## PbCl2-type CdF2, (010) in-plane biaxial strain of +3%, no out-of-plane cell relaxation
GGA-PBEsol results
mean electron mass: 0.33 electron masses
lab value: unstrained CdF2 (Fm-3m): electron mass 0.4 m_e

## C6H9N3Te2 in P21, no. 4
r2SCAN+D3(BJ) results
mean electron mass: 0.86 electron masses

## CuAcTeO6 in P312, no. 149
rSCAN results
mean electron mass: 1.43 electron masses

## SnPb3MgTe5 in R3m, no. 160
r2SCAN meta-GGA results
mean electron mass: 0.16 electron masses

## Au3InO6 in P-1, no. 2
SCAN+rVV10 results
remark: doubtful
mean electron mass: 0.87 electron masses

## CaSr5O6 in C2/m, no. 12
v2-sregTM results
remark: doubtful
mean electron mass: 0.52 electron masses

## InKCs2Cl4 in Cm, no. 8
WC results
mean electron mass: 0.81 electron masses

## ordered Hg0.4Zn0.6S0.2Se0.8 in R3m, no. 160, constrained to the Cd2Zn3SSe4 lattice
r2SCAN meta-GGA results
mean electron mass: 0.06 electron masses

## In2S3 in R-3c, no. 167, uniaxial [0001] strain of +1.5%, laterally clamped
GGA-PBEsol results
mean electron mass: 0.07 electron masses

## C2H6Se2 in P212121, no. 19
r2SCAN+D3(BJ) results
remark: doubtful
mean electron mass: 1.24 electron masses

## RbIBr2 in R-3m, no. 166, under uniaxial strain of -1.2% in the [0001] direction
r2SCAN meta-GGA results
mean electron mass: 0.95 electron masses

## C6Cl6 in P21/c
r2SCAN+D3(BJ) results
mean electron mass: 0.82 electron masses